Calculated properties

Q: What does r²SCAN with half a core hole give for an O atom (neighbours Zn at 1.93 Å (which has 4 O), Zn at 1.98 Å (5 O), Ga at 2.07 Å (6 O), In at 2.11 Å (6 O)) in amorphous InGaZnO4 generated with a cooling rate of 270 K/ps (defect-free, melt-quenched sample 1, broadened by 1 eV, energy scale aligned to the experimental peak of ZnO) (remark: such values missed their lab check; a learned potential made the glass)?
A: The onset of the O K-edge absorption (where the cross-section reaches 0.25 Mb) is 532.26 eV, the centroid of the O K-edge absorption (over 528 to 548 eV) is 538.82 eV, the peak energy of the O K-edge absorption (1st of 3 peaks) is 534.7 eV, the peak energy of the O K-edge absorption (2nd of 3 peaks) is 539.1 eV and the peak energy of the O K-edge absorption (3rd of 3 peaks) is 541.3 eV.